[MACE-MPA-0 (machine-learned potential)] HfAg2Se3 (space group Cmc21): G_Hill = 8.34 GPa, polycrystalline Young's modulus (Hill) = 22.92 GPa, ν (Hill average) = 0.374, longitudinal sound velocity v_l (polycrystalline) = 2.604 km/s, transverse sound velocity v_t of the polycrystalline aggregate = 1.167 km/s, Debye characteristic temperature from elastic data = 128.3 K
[PET-OMat-S (machine-learned potential)] Pb2ReMnNd2 (space group P-4m2): G_Hill = 20.43 GPa, polycrystalline Young's modulus (Hill) = 55.68 GPa, C11 = 108.0 GPa, C12 = 43.60 GPa, C13 = 48.13 GPa, C33 = 112.4 GPa
[MACE-MPA-0 (machine-learned potential)] Ag3Cs3As2 (space group R-3m): G_Hill = 8.95 GPa, polycrystalline Young's modulus (Hill) = 23.31 GPa, C11 = 31.38 GPa, C12 = 9.71 GPa, C13 = 14.45 GPa, C33 = 39.37 GPa
[PET-OMat-S (machine-learned potential)] TiZr2MoN2 (space group Amm2): G_Hill = 94.89 GPa, polycrystalline Young's modulus (Hill) = 245.4 GPa, ν (Hill average) = 0.293, longitudinal sound velocity v_l (polycrystalline) = 6.854 km/s, transverse sound velocity v_t of the polycrystalline aggregate = 3.707 km/s, Debye characteristic temperature from elastic data = 508.6 K
[DFT-PBEsol] Fe6Ga2N (space group Fm-3m) (remark: doubtful: the cell is unstable against strain in DFT): G_Hill = 77.34 GPa, polycrystalline Young's modulus (Hill) = 209.0 GPa, C11 = 291.4 GPa, C12 = 205.7 GPa, C44 = 114.7 GPa, ν (Hill average) = 0.351
[PET-MAD-S 1.6+D3(BJ) (machine-learned potential)] Rb2Li2ZrS4 (space group C222): G_Hill = 12.37 GPa, polycrystalline Young's modulus (Hill) = 30.76 GPa, ν (Hill average) = 0.243, longitudinal sound velocity v_l (polycrystalline) = 3.586 km/s, transverse sound velocity v_t of the polycrystalline aggregate = 2.089 km/s, Debye characteristic temperature from elastic data = 232.0 K
[PET-OMat-S (machine-learned potential)] Bi2Ni2YCe (space group P-4m2): G_Hill = 43.68 GPa, polycrystalline Young's modulus (Hill) = 110.2 GPa, C11 = 132.1 GPa, C12 = 61.96 GPa, C13 = 36.33 GPa, C33 = 160.1 GPa
[PET-OMat-S (machine-learned potential)] Hf2WRu3Si3 (space group Amm2): G_Hill = 93.71 GPa, polycrystalline Young's modulus (Hill) = 245.0 GPa, ν (Hill average) = 0.307, longitudinal sound velocity v_l (polycrystalline) = 5.458 km/s, transverse sound velocity v_t of the polycrystalline aggregate = 2.880 km/s, Debye characteristic temperature from elastic data = 387.3 K
[DFT-r2SCAN] Al5As4Sb (space group I-4): G_Hill = 42.14 GPa, polycrystalline Young's modulus (Hill) = 105.7 GPa, C11 = 119.0 GPa, C12 = 42.99 GPa, C13 = 52.20 GPa
[DFT-PBEsol] Ga2Sr3O6 (space group R-3c): G_Hill = 26.72 GPa, polycrystalline Young's modulus (Hill) = 71.40 GPa, C11 = 142.7 GPa, C12 = 85.56 GPa, C13 = 34.14 GPa
[PET-OMat-S (machine-learned potential)] Hf2SiGe (space group Pmc21): G_Hill = 75.64 GPa, polycrystalline Young's modulus (Hill) = 191.9 GPa, ν (Hill average) = 0.269, longitudinal sound velocity v_l (polycrystalline) = 4.736 km/s, transverse sound velocity v_t of the polycrystalline aggregate = 2.663 km/s, Debye characteristic temperature from elastic data = 337.8 K
[SevenNet-l3i5 (machine-learned potential)] TaIrO4 (space group P2/c): G_Hill = 66.24 GPa, polycrystalline Young's modulus (Hill) = 182.4 GPa, ν (Hill average) = 0.377, longitudinal sound velocity v_l (polycrystalline) = 5.627 km/s, transverse sound velocity v_t of the polycrystalline aggregate = 2.503 km/s, Debye characteristic temperature from elastic data = 373.1 K
[vdW-DF-cx] BiInCl6 (space group R-3): G_Hill = 14.64 GPa, polycrystalline Young's modulus (Hill) = 37.48 GPa, C11 = 46.95 GPa, C12 = 16.87 GPa, C13 = 21.11 GPa
[MACE-MPA-0 (machine-learned potential)] MoWAl6 (space group C2/m) (remark: doubtful: it relaxed to a cell whose proportions differ from the given one's by over 8%): G_Hill = 76.74 GPa, polycrystalline Young's modulus (Hill) = 196.9 GPa, ν (Hill average) = 0.283, longitudinal sound velocity v_l (polycrystalline) = 6.317 km/s, transverse sound velocity v_t of the polycrystalline aggregate = 3.475 km/s, Debye characteristic temperature from elastic data = 473.7 K
[MACE-MPA-0 (machine-learned potential)] ScAsO3 (space group R3m): G_Hill = 33.81 GPa, polycrystalline Young's modulus (Hill) = 89.07 GPa, C11 = 172.1 GPa, C12 = 87.16 GPa, C13 = 43.53 GPa, C33 = 93.08 GPa
[r2SCAN+D3(BJ)] C5H4Br2OS2 (space group C2/c): G_Hill = 7.55 GPa, polycrystalline Young's modulus (Hill) = 18.80 GPa, ν (Hill average) = 0.244
[MACE-MPA-0 (machine-learned potential)] Ni7Co5 (space group Cmmm): G_Hill = 110.1 GPa, polycrystalline Young's modulus (Hill) = 282.3 GPa, ν (Hill average) = 0.282, longitudinal sound velocity v_l (polycrystalline) = 6.384 km/s, transverse sound velocity v_t of the polycrystalline aggregate = 3.515 km/s, Debye characteristic temperature from elastic data = 525.1 K
[PET-OMat-S (machine-learned potential)] CoMnGe (space group P-62m): G_Hill = 60.87 GPa, polycrystalline Young's modulus (Hill) = 160.1 GPa, C11 = 216.3 GPa, C12 = 93.35 GPa, C13 = 117.8 GPa, C33 = 209.5 GPa
[MACE-MPA-0 (machine-learned potential)] NiLiBaF6 (space group C2) (remark: doubtful): G_Hill = 22.31 GPa, polycrystalline Young's modulus (Hill) = 57.46 GPa, ν (Hill average) = 0.288, longitudinal sound velocity v_l (polycrystalline) = 4.455 km/s, transverse sound velocity v_t of the polycrystalline aggregate = 2.431 km/s, Debye characteristic temperature from elastic data = 323.8 K
[DFT-PBEsol] NbZrCrN3 (space group I4mm): G_Hill = 125.6 GPa, polycrystalline Young's modulus (Hill) = 322.9 GPa, C11 = 443.9 GPa, C12 = 215.7 GPa, C13 = 118.3 GPa, C33 = 470.7 GPa
[MACE-MPA-0 (machine-learned potential)] In2BP2As (space group Cm): G_Hill = 22.90 GPa, polycrystalline Young's modulus (Hill) = 61.73 GPa, ν (Hill average) = 0.348, empirical Vickers hardness estimate = 3.458 GPa, longitudinal sound velocity v_l (polycrystalline) = 4.530 km/s, transverse sound velocity v_t of the polycrystalline aggregate = 2.189 km/s
[DFT (LDA)] Ca4SeTe3 (space group Cmmm): G_Hill = 29.65 GPa, polycrystalline Young's modulus (Hill) = 73.79 GPa, ν (Hill average) = 0.244, longitudinal sound velocity v_l (polycrystalline) = 4.402 km/s, transverse sound velocity v_t of the polycrystalline aggregate = 2.560 km/s
[PET-OMat-S (machine-learned potential)] SnAuBa (space group Pmmm): G_Hill = 15.28 GPa, polycrystalline Young's modulus (Hill) = 40.64 GPa, ν (Hill average) = 0.330, longitudinal sound velocity v_l (polycrystalline) = 2.810 km/s, transverse sound velocity v_t of the polycrystalline aggregate = 1.417 km/s, Debye characteristic temperature from elastic data = 147.6 K
[MACE-MPA-0 (machine-learned potential)] Ag2Nb (space group Immm), on the lattice of NbPt2: G_Hill = 54.40 GPa, polycrystalline Young's modulus (Hill) = 149.7 GPa, ν (Hill average) = 0.376, longitudinal sound velocity v_l (polycrystalline) = 5.104 km/s, transverse sound velocity v_t of the polycrystalline aggregate = 2.277 km/s, Debye characteristic temperature from elastic data = 301.8 K